{"compound": "melt-quenched amorphous InGaZnO4 (quench rate 270 K/ps)", "system": "O atom (bonded to 1 In and 2 Ga; to 1 In, 2 Ga and 1 Zn without the defect; 1.71 Å from the defect) at interstitial H (charge -1; as a hydroxyl; nearest metals Zn at 2.1 Å, Ga at 2.3 Å, Ga at 2.5 Å, In at 2.9 Å and In at 3.2 Å)", "method": "LAK on r2SCAN geometries", "remark": "such values missed their lab check; a learned potential made the glass; metals trap two of the electrons, and in HSE06 such forms are almost never as stable as charge +1; includes a lasting rearrangement of the glass; the sign means little, as η is near 1", "C_Q(¹⁷O) [MHz]": -3.72}
{"compound": "B20 RuSi", "system": "Fe interstitial (Fe_i)", "method": "DD-RSH-CAM", "remark": "an unsure finite-size correction; a lower state may be missing; spin-orbit coupling matters here, and is left out; less sure for a partly filled d or f shell; a charge may not be stable; this method missed its lab check", "(+1/0) charge transition level above the VBM [eV]": 0.13, "(+1/0) charge transition level below the CBM [eV]": 0.34, "(0/-1) charge transition level above the VBM [eV]": 0.32, "(0/-1) charge transition level below the CBM [eV]": 0.15}
{"compound": "surface reaction CH3C(O)2CHC(CH3)O_ads → CH3C(O)2CHC(CH2)O_ads + H_ads on single-crystal Rh(211)", "method": "harmonic transition-state theory on optB88-vdW//rev-vdW-DF2", "remark": "the same calculation in rev-vdW-DF2 missed its lab check on barriers", "lg(k_fwd/s⁻¹) at 200 °C": 9.3, "lg(k_fwd/s⁻¹) at 300 °C": 9.9, "lg(k_fwd/s⁻¹) at 400 °C": 10.2, "300 °C reverse rate constant per site at unit coverages, log10(k/s⁻¹)": 5.9}
{"compound": "α-quartz SiO2", "system": "Ge dopant on a Si site (Ge_Si), charge -1, spin 1/2, about C1 symmetry, nucleus: Si with 4 O at 1.58 to 1.63 Å, 3.22 Å from the atom with the most spin", "method": "HSE06", "remark": "a lower, rearranged state exists; the isotropic part lacks core polarization", "isotropic hyperfine interaction with the ²⁹Si nucleus [MHz]": -26.4, "axial spin-dipolar term b of the ²⁹Si A-tensor (A∥ = a_iso + 2b) [MHz]": -1.24}
{"compound": "Ru(0001) surface with a 1/4 ML p(2×2) oxygen adlayer in hcp hollow sites", "system": "C atom (in CH3; bonded to 3 H, and to Ru of the surface) of the adsorbed product of the step Pt(MeCp)Me3 → Pt(MeCp)Me2* + Me*, coverage 0.99 per nm²", "method": "PBEsol ΔSCF on r2SCAN+rVV10 geometries", "remark": "not checked against measurements; the product may have lower forms", "core-level C 1s binding-energy shift (relative to C bonded to 3 H and C in gaseous Pt(MeCp)Me3, after adding the adsorbate-free surface's work function) [eV]": -2.81}
{"compound": "gas-phase dissociative electron attachment e⁻ + GaH(NMe3) → GaH⁻ + NMe3", "method": "PBE0-D3(BJ)//ωB97X-D3(BJ)", "remark": "not checked against measurements", "0 K thermochemical threshold energy [eV]": 0.41}
{"compound": "a-Si3N4 surface bearing 4.3 NH2 groups and 4.3 NH groups per nm²", "system": "reaction N-[C2H6ClSi]* + Hf(NMe2)4 → N-Hf(NMe2)3* + [C2H6ClSi]NMe2 (Hf(NMe2)4 = tetrakis(dimethylamido)hafnium) at a full inhibitor layer of dichlorodimethylsilane (bound by SiMe2Cl2 + H* → SiC2H6Cl* + HCl; 2.6 per nm²), 1.16 nm² cell", "method": "rev-vdW-DF2//r2SCAN+rVV10", "remark": "not checked against measurements; from a constrained structure, not a true saddle; its edge-sharing tetrahedra may be unusually reactive; one patch of a glass that a learned potential made; the slab has a lower form", "transition-state energy referenced to the reactants at infinite separation [eV]": 4.04, "activation barrier from the adsorbed state [eV]": 4.71}
{"compound": "clean (-111)-oriented monoclinic HfO2 surface", "system": "C atom (bonded to O and 2 C, and to O of the surface) of intact adsorbed acetylacetone (enol), coverage 0.76 per nm²", "method": "HSE06 ΔSCF on r2SCAN+rVV10 geometries", "remark": "not checked against measurements; at best metastable, as a reacted form is lower", "C 1s core-electron binding energy shift (ΔCEBE) relative to C attached to O and 2 C in gas-phase 2,4-pentanedione, with bond lengths to heavy atoms of 1.25, 1.43 and 1.50 Å [eV]": 0.51}
{"compound": "coincidence interface of Al(111) with Al2-terminated α-Al2O3(0001)", "system": "matched at 3:1 surface cells, rotated by 30°, Al2O3 strained by 2.8% and 2.8%", "method": "r²SCAN", "remark": "this method missed its lab check; an idealized interface; the interface's composition is only metastable", "work of adhesion (W_adh) [J/m2]": 2.06}
{"compound": "electron-impact fragmentation of MoBr2(CO)3 gas into the anion MoBr2(CO)2⁻ and the cation CO⁺", "method": "r2SCAN-D4//ωB97X-D3(BJ)", "remark": "not checked against measurements; a ground state's spin is unsure", "0 K thermochemical threshold energy [eV]": 12.06}
{"compound": "one Fe atom on free-standing pristine monolayer 1T-TiS2", "method": "RPBE on r2SCAN+rVV10 geometries", "remark": "not checked against measurements", "trans-sheet penetration energy barrier measured from the as-landed position [eV]": 1.84}
{"compound": "wurtzite GaN", "system": "Ca dopant on a Ga site (Ca_Ga), in its lowest form at each charge", "method": "DD-r2SCAN", "remark": "not checked against measurements", "(+1/0) charge transition level above the VBM [eV]": 0.31, "pressure coefficient of ε(+1/0) − EV [meV/GPa]": -6, "d[EC − ε(+1/0)]/dP [meV/GPa]": 43}
{"compound": "α-AlF3(01-12) (CN = 5 site)", "system": "reaction AlH2* + F* + H2(g) → AlH3* + HF(g) at a top Al atom (originally bonded to 5 F), 1.92 nm² cell", "method": "RPBE//r2SCAN+rVV10", "remark": "not checked against measurements", "reaction energy of the ligand's uptake [eV]": 1.86}
{"compound": "titanium-doped In2O3 (Ia-3) containing 9.5×10²⁰ cm⁻³ of substitutional Ti_In (3.12% of that sublattice)", "system": "periodic array of neutral dopants, site beside 6 O, at the undoped r2SCAN lattice, site symmetry 2, no spin-orbit coupling", "method": "TASK on r2SCAN geometries", "remark": "not checked against measurements; another form is close in energy, and other methods may prefer it", "free electrons per dopant": 1}
{"compound": "clean Si(001)-2×1", "system": "reaction NH3(g) → NH2* + H* (dissociative adsorption; NH2 goes to the Si atom and H to the Ge atom) at neighbouring atoms of two dimers in one row (bare Si and bare Ge), 2.36 nm² cell", "method": "rev-vdW-DF2//r2SCAN+rVV10", "remark": "r2SCAN+rVV10 missed its lab check on barriers; a state with two lone dangling bonds may have a lower, spin-polarized form; the adsorbed state is at another site", "activation energy from the adsorbed state [eV]": 1.09}
{"compound": "gas-phase dissociative ionization e⁻ + TeH(NEtMe) → Te(NEtMe)⁺ + H + 2 e⁻", "method": "PBE0-D3(BJ)//ωB97X-D3(BJ)", "remark": "not checked against measurements; a ground state's spin is unsure", "0 K thermochemical threshold energy [eV]": 9.78}